Calculated properties

| Formula | Symmetry | Functional | Calculated energy gap [eV] |
|---|---|---|---|
| Ag1 Mo1 O8 Te1 V1 | C2 | HSE06 hybrid DFT | 3.27 |
| Cl8 Gd1 La23 O32 | P4mm | HSE06 hybrid DFT | 3.85 |
| Gd1 In17 S9 Se9 | P3m1 | HSE06 hybrid DFT | 1.19 |
| Cu3 O4 | P-1 | r2SCAN+U+rVV10 | 0.70 |
| Mg9Zn3As4Te6 | P3m1 | G0W0 with spin-orbit coupling | 1.48 |
| Ag19 Br24 Ga1 Li4 | P3m1 | HSE06 hybrid DFT | 1.98 |
| As2 Cu1 F2 Ga1 La4 | P63/mmc | DFT (PBEsol) | 0.00 |
| Ca4Al2Sb2Se3 | R-3m | HSE06 hybrid DFT | 1.24 |